{"formula": "CHC adsorbed on Ru(0001) precovered with 5.9 I per nm²", "case": "1.02 nm² cell", "xc": "r2SCAN+rVV10//rev-vdW-DF2", "remark": "the same calculation in rev-vdW-DF2 missed its lab check on clean surfaces", "E_f (vs. CH₄(g), H₂(g)) [eV]": 3.27, "change in adsorption energy relative to the clean surface (positive = weaker binding) [eV]": 1.28}